First-principles data

Calculations on Co3PdPt (R3m) (spins ferromagnetic) with r2SCAN-L yield a calculated energy band gap of 0.00 eV.

Calculations on Ti3FeTe6 (R-3) with PET-OMat-S (machine-learned potential) yield a formation energy per atom of -0.58 eV atom⁻¹.

With r²SCAN, we obtain for MgPb2Se3 (Immm) (+3% biaxial strain in the (001) plane, other dimensions held) a calculated energy band gap of 1.12 eV.

With r²SCAN, we obtain for In3Al3P5Sb (P3m1) (-3% biaxial strain in the (10-10) plane) an average volume per atom of 23.4 Å^3/atom.

With r2SCAN+rVV10, we obtain for Cr9W4 (R-3m) (-0.8% biaxial strain in the (0001) plane) an average volume per atom of 12.7 Å^3/atom.

With MACE-MPA-0 (machine-learned potential), we obtain for Bi4CoFe4 (I4/m) a C11 of 57.21 GPa, a C12 of 54.67 GPa, a C13 of 32.11 GPa, a C33 of 85.90 GPa and a C44 of 9.03 GPa.

Calculations on B4InSb5 (Imm2) with HSE06 yield a calculated energy band gap of 0.00 eV.

With MACE-MPA-0 (machine-learned potential), we obtain for CSbZr6 (R-3) a G_VRH of 42.00 GPa, a Hill-averaged Young's modulus of 111.4 GPa, a C11 of 172.7 GPa, a C12 of 78.64 GPa, a C13 of 72.46 GPa and a C33 of 172.2 GPa.

Calculations on Lu3N9OSi5 (Pbcm) with B3PW91 yield a calculated energy band gap of 4.41 eV.

Calculations on Ga2Se2Te (P1) (+1.2% biaxial strain in the (001) plane) with HSE06 yield a calculated direct band gap of 2.005 eV.

With BEEF-vdW, we obtain for Cu4Se5Te (I4/m) an optical reflectance for 589 nm light of 64.64 %, a n(589 nm) of 2.512, an extinction coefficient k at 589 nm of 4.010, a n(193 nm) of 1.263 and an extinction coefficient k at 193 nm of 1.454.

Calculations on CsF6Fe (R-3) with vdW-DF-cx (remark: doubtful) yield a mh* (harmonic average over directions) of 5.545 m₀.

With PBEsol, we obtain for AgF4Li3Sr4Te4 (I-42m) (-2% uniaxial strain along [110]) (remark: doubtful) a mh* (harmonic average over directions) of 0.508 m₀.

With TASK, we obtain for LaOTe (Cmce) (remark: doubtful: so small a gap may close between the k-points) a median optical transition energy of 2.832 eV.

With r²SCAN, we obtain for FeHf2NiO6 (R3) (remark: doubtful: two programs disagree under PBEsol) a formation energy per atom of -2.71 eV atom⁻¹.

With BEEF-vdW, we obtain for Pb2Se6Te (P-31m) a formation energy per atom of -0.05 eV atom⁻¹.